DFT results

rhombohedral SnPbC2Si12 [#160]
functional: SCAN
remark: doubtful: it includes the strain energy of another functional's geometry
alloy formation enthalpy from the R3m parent compounds SnCSi6 and PbCSi6: 0.533 meV atom⁻¹

monoclinic ordered In0.75Ga0.25Sb [#8]
functional: PBE
remark: doubtful
Debye characteristic temperature from elastic data: 183.7 K

trigonal SnPbSi2 [#156]
functional: WC
mean atomic volume: 28.7 Å³/atom

cubic Ca4SeO3 [#221]
functional: MACE-MPA-0 (machine-learned potential)
Debye characteristic temperature from elastic data: 512.7 K

trigonal ordered InSe0.5S0.5 [#164], 2D sheet, 1 layer
functional: PBEsol+D3
remark: doubtful
VBM depth below vacuum: 6.11 eV

orthorhombic Cu2GeSe3 (100) surface, 6.1 Å film
functional: r²SCAN
WF: 5.30 eV

trigonal In3GaSe3S [#156], Te_S center, 1 in 4
functional: SevenNet-l3i5+D3(BJ) (machine-learned potential)
substitution energy E_sub: 0.79 eV

PdNiSi [P31m], Cu substituting for Si (next to 3 Ni and 6 Pd), 1 in 9
functional: optB88-vdW
electronic density of states near the Fermi level (within about 0.4 eV): 0.362 states/eV per atom

MgSiO3 [C2/m], (100) surface, 18.8 Å film
functional: PBE
surface energy per unit area: 0.12 J/m²

HfGeZrTiO8 [Pm]
functional: r²SCAN
remark: doubtful: it includes the strain energy of another functional's geometry
E_form: -3.16 eV atom⁻¹

trigonal RuCo2 [#164]
functional: SevenNet-l3i5 (machine-learned potential)
remark: not the ground state
mean atomic volume: 12.1 Å³/atom

monoclinic HfZrSe2Te2 [#10], 2D sheet, 1 layer
functional: PBE+D3(BJ)
E_form: -0.97 eV atom⁻¹